| Formula | Space group | System | Method | Result | expt. |
|---|---|---|---|---|---|
| ScInAlN3 | P3m1 | - | GW (G0W0 from r2SCAN) | calculated smallest direct gap 3.616 eV | - |
| RbLi2F3 | I4/mmm | - | DD-r2SCANH | calculated smallest direct gap 13.38 eV | - |
| bct elemental silicon | I4/mmm | P = 2 GPa | r2SCAN+rVV10 | calculated smallest direct gap 0.474 eV | Si (diamond, Fd-3m) at ambient pressure: smallest direct gap = 3.4 eV (approximate) |
| Cu2In2S3Te | C2 | +2.4% shear deformation between [100] and [010] | mBJ | calculated smallest direct gap 0.623 eV | - |
| Pb3Sn3SeS5 | Cm | -1.5% biaxial strain parallel to (100) | HSE | calculated smallest direct gap 1.253 eV; energy relative to the unstrained cell 2.102 meV/atom; mean in-plane stress, positive in tension -0.859 GPa | - |
| Al5P2As3 | I-4m2 | -2% biaxial strain parallel to (110) | PBE0 | calculated smallest direct gap 2.753 eV | - |
| NaHO | Cmc21 | - | r²SCAN | calculated smallest direct gap 4.381 eV | - |
| Cu2CdGeSSe3 | Cm | at 1 GPa | HSE | calculated smallest direct gap 1.122 eV | - |